Simulation summary

| Formula | System | Method | Remark | Initial-state ΔBE(Ga 1s) vs. the Ga mean in the defect-free film [eV] | Ga 1s binding energy shift without final-state effects, relative to the same atom in the absence of the defect [eV] |
|---|---|---|---|---|---|
| amorphous InGaZnO4 (cooled at 3 K/ps) | Ga atom (bonded to 4 O; 3.95 Å from the defect) at an O vacancy with one H 2.4 Å away (charge -1; as H on metal; the missing O was bonded to 2 Ga and 1 Zn; the metals nearest to the vacant site are Zn at 1.4 Å, Ga at 1.4 Å, Ga at 2.0 Å, Zn at 3.4 Å and Zn at 3.7 Å) | r²SCAN | not checked against measurements; a learned potential made the glass; it may ionize in a larger cell; metals trap two of the electrons, and in HSE06 such forms are almost never as stable as charge +1; without the cell's charged background, about 0.2 eV higher per unit of positive charge; with the core hole its sign may differ | 0.01 | 0.12 |
| amorphous gallium zinc oxide with an atomic Ga:Zn ratio of 2:1 | Ga atom (bonded to 4 O; 2.53 Å from the defect) at an O vacancy holding two H (charge +2; as one H on metal and a hydroxyl; the missing O was bonded to 2 Ga and 2 Zn; nearest metals Ga at 1.9 Å, Zn at 1.9 Å, Ga at 2.4 Å, Zn at 2.5 Å and Zn at 3.3 Å) | r²SCAN | not checked against measurements; a learned potential made the glass; without the cell's charged background, about 0.2 eV higher per unit of positive charge; with the core hole its sign may differ | 0.48 | 0.17 |
| amorphous Ga₂O₃ | Ga atom (neighbours O at 1.86, 1.89, 1.93, 2.00 and 2.01 Å; nearest metal Ga at 2.76 Å; 3.6 Å from the defect) at an O vacancy (charge +2; the missing O was bonded to 3 Ga; nearest metals Ga at 1.6 Å, Ga at 2.0 Å, Ga at 2.1 Å, Ga at 3.6 Å and Ga at 3.6 Å) | r²SCAN | not checked against measurements; a learned potential made the glass; includes a lasting rearrangement of the glass; without the cell's charged background, about 0.2 eV higher per unit of positive charge; with the core hole its sign may differ | 0.12 | 0.38 |
| amorphous indium gallium oxide with an atomic In:Ga ratio of 1:5 | Ga atom (bonded to 5 O; 3.87 Å from the defect) at interstitial H (charge -1; as a hydroxyl; nearest metals Ga at 2.6 Å, Ga at 2.6 Å, Ga at 2.7 Å, Ga at 2.8 Å and Ga at 3.0 Å) | r²SCAN | not checked against measurements; a learned potential made the glass; metals trap two of the electrons, and in HSE06 such forms are almost never as stable as charge +1; includes a lasting rearrangement of the glass; without the cell's charged background, about 0.2 eV higher per unit of positive charge; with the core hole its sign may differ | -0.22 | 0.11 |
| amorphous mixed oxide of indium, gallium and zinc in the atomic proportions 1:4:1 | Ga atom (bonded to 4 O; 3.01 Å from the defect) at interstitial H (charge -1; as a hydroxyl; nearest metals Zn at 2.3 Å, Ga at 2.3 Å, In at 2.5 Å, Ga at 2.8 Å and Ga at 3.0 Å) | r²SCAN | not checked against measurements; a learned potential made the glass; metals trap two of the electrons, and in HSE06 such forms are almost never as stable as charge +1; without the cell's charged background, about 0.2 eV higher per unit of positive charge; with the core hole its sign may differ | -0.38 | -0.18 |
| amorphous In-Ga oxide (In:Ga = 1:2) | Ga atom (bonded to 4 O; 2.79 Å from the defect) at an O vacancy holding two H (charge +2; as one H on metal and a hydroxyl; the missing O was bonded to 3 Ga; nearest metals Ga at 1.8 Å, Ga at 2.3 Å, Ga at 2.7 Å, Ga at 3.0 Å and Ga at 3.0 Å) | r²SCAN | not checked against measurements; a learned potential made the glass; without the cell's charged background, about 0.2 eV higher per unit of positive charge; with the core hole its sign may differ | -0.12 | 0.07 |
| amorphous Ga-Zn oxide (Ga:Zn = 5:1) | Ga atom (bonded to 5 O; 3.77 Å from the defect) at an O vacancy holding two H (charge 0; as two H on metals; the missing O was bonded to 3 Ga; nearest metals Ga at 1.8 Å, Ga at 2.1 Å, Ga at 2.2 Å, Ga at 3.1 Å and Zn at 3.4 Å) | r²SCAN | not checked against measurements; a learned potential made the glass; with the core hole its sign may differ | 0.37 | 0.04 |
| amorphous In-Ga-Zn oxide (In:Ga:Zn = 2:3:1) | Ga atom (bonded to 4 O; 2.95 Å from the defect) at an O vacancy (charge +2; the missing O was bonded to 1 In and 2 Ga; nearest metals In at 1.9 Å, Ga at 2.5 Å, Ga at 2.6 Å, Ga at 3.0 Å and Ga at 3.3 Å) | r²SCAN | not checked against measurements; a learned potential made the glass; without the cell's charged background, about 0.2 eV higher per unit of positive charge; with the core hole its sign may differ | -0.12 | -0.17 |
| amorphous gallium zinc oxide with an atomic Ga:Zn ratio of 1:1 | Ga atom (bonded to 4 O; 2.07 Å from the defect) at an O vacancy holding one H (charge +1; as H on metal; the missing O was bonded to 2 Ga and 1 Zn; nearest metals Ga at 1.5 Å, Ga at 2.1 Å, Zn at 2.3 Å, Ga at 3.3 Å and Ga at 3.4 Å) | r²SCAN | not checked against measurements; a learned potential made the glass; without the cell's charged background, about 0.2 eV higher per unit of positive charge; with the core hole its sign may differ | 0.33 | 0.25 |
| amorphous mixed oxide of indium, gallium and zinc in the atomic proportions 1:2:1 | Ga atom (bonded to 4 O; 2.90 Å from the defect) at interstitial H (charge -1; as a hydroxyl; nearest metals Ga at 2.4 Å, Ga at 2.4 Å, In at 2.8 Å, Ga at 2.9 Å and Ga at 3.0 Å) | r²SCAN | not checked against measurements; a learned potential made the glass; it may ionize in a larger cell; metals trap two of the electrons, and in HSE06 such forms are almost never as stable as charge +1; includes a lasting rearrangement of the glass; without the cell's charged background, about 0.2 eV higher per unit of positive charge; with the core hole its sign may differ | -0.12 | 0.11 |